ωB97X-D3(BJ) predicts that the reactant complex of the gas-phase ligand exchange Al(CH3)2Cl + SiH3N(CH3)2 → Al(N(CH3)2)(CH3)2 + SiH3Cl (singlet) has a Si–Cl separation for the bond created by the reaction of 3.25 Å and a bond order (Mayer) of the Si–Cl bond formed on going from reactants to products of 0.07.
r2SCAN+rVV10 gives the reaction O-H* + SnCl4 → O-SnCl3* + HCl on amorphous HfO2 with 6.7 OH/nm² (surface cell area 1.19 nm²) (remark: one patch of a glass that a learned potential made; the saddle may be that of another motion) a Bader charge of the reacting O atom at the transition state of -1.25 e, a Bader charge of the reacting H atom at the transition state of 0.34 e, a Bader charge of the reacting Sn atom at the transition state of 2.30 e and a Bader charge of the reacting Cl atom at the transition state of -0.29 e.
ωB97M-V/SMD//B3LYP-D4 with 12 explicit outer waters and a learned potential's vibrations gives the aqueous conversion of [Sb(C6H4O2)(OH)(H2O)] (seesaw, singlet, ligand bound by 2 phenolic O) to [Sb(C6H4O2)(OH)(H2O)2] (square pyramidal, singlet, ligand bound by 2 phenolic O) (balanced by liquid water; ligand, in any protonation state: catecholate) (remark: not checked against measurements; unsure by about 10 kJ/mol) a standard Gibbs free energy change at 25 °C of 5.0 kJ mol⁻¹.
CCSD(T)//ωB97X-D3(BJ) gives the gas-phase dissociation AlH3(NEtMe2) → AlH3 + NEtMe2 (remark: not checked against measurements) an energy required to break the bond at T = 0 K of 1.38 eV.
PBE0-D3(BJ)//ωB97X-D3(BJ) predicts that gaseous SnH2(vinyl) (name: dihydrido(vinyl)tin) (remark: not checked against measurements) has a vertical ionisation energy (VIE) of 7.74 eV, an adiabatic ionization potential of 7.00 eV, an EA_v of 1.20 eV, an adiabatic electron affinity (EA_a) of 1.80 eV and a vertical detachment energy (VDE) of the anion of 2.31 eV.
r2SCAN-D4//PBE0-D3(BJ) predicts that the gas-phase reaction Fe(dmap)2 + H2O → Fe(OH)(dmap) + Hdmap (dmap: 1-dimethylamino-2-propoxo) (remark: not checked against measurements; a ground state's spin is unsure) has a ΔH(298 K) of reaction of 57.0 kJ mol⁻¹.
RPBE//rev-vdW-DF2 gives the reaction Ir(cyclo[CH2CH2CHCHCH2CHCHCH])(EtCp)* → Ir(EtCp)* + cyclo[CH2CH2CHCHCH2CHCHCH]* on Al/Ir-terminated IrAl(110) (remark: this method puts whole depositions too far uphill) a reaction energy with each species adsorbed separately of -0.82 eV.
r2SCAN+rVV10 gives atomic O adsorbed on bare amorphous Al2O3 (coverage 0.90 per nm²) (remark: one small patch, and a learned potential made the glass) a Q_Bader(adsorbate), net of -0.74 e, a vacuum-level change caused by the adsorbate of 0.33 eV and an absolute Hirshfeld spin moment of the adsorbate of 0.00 Bohr magnetons.
BEEF-vdW on rescaled rev-vdW-DF2 geometries predicts that interstitial O in the Rh(111) subsurface (1.8 × 10¹⁴ O atoms/cm², most stable position in the 2.15–4.3 Å depth range) (remark: the same calculation in rev-vdW-DF2 missed its lab check on pure metals) has an absorption energy E_abs (O from gaseous H2O minus H2, negative values exothermic) of 3.53 eV and an energy relative to the O adatom of 3.17 eV.
r2SCAN+rVV10 predicts that the etch step (*O)2SiF2 + CH2F2(g) → (*O)SiF3 + *OCH2F (CH2F2 breaking the Si-O back bond) on α-quartz SiO2(0001) with a silanol number of 9.7 OH/nm² (all geminal) (cell area 1.44 nm²) (remark: charges from the smooth valence density) has a Bader charge of the reacting O atom at the transition state of -1.51 e, a Bader charge of the reacting Si atom at the transition state of 3.29 e, a Bader charge of the reacting C atom at the transition state of 0.75 e and a Bader charge of the reacting F atom at the transition state of -0.83 e.
DFT-HSE06 predicts that B(O) in tetragonal rutile tin dioxide (atoms exchanged with reservoirs of the pure elements) (remark: not checked against measurements) has a charge-state +3 formation energy (EF at the VB maximum) of -4.11 eV.
ωB97M-V/C-PCM//B3LYP-D4 predicts that the wet-etch step in which HF in water breaks the Si-N bond of the SiBN cluster model Si(OH)3-NHBH2 (with 3 extra explicit water molecules and 1 M etchant, via an associative route) (remark: this method missed its lab check) has a ΔG of the reactant complex vs. separated reactants (25 °C) of 19.0 kJ mol⁻¹, a Gibbs free energy difference ΔG at 25 °C of transition state 1 (Si-F formation accompanied by H transfer) with respect to the sum of the isolated reactants of 69.9 kJ mol⁻¹, a ΔG of the adduct intermediate with respect to the separate reactants at 25 °C of 42.2 kJ mol⁻¹, a G(TS2) − G(separated reactants) for Si–N bond breaking with H transfer at 25 °C of 80.3 kJ mol⁻¹ and a Gibbs free energy change from the separated reactants to the product complex at 25 °C of -43.1 kJ mol⁻¹.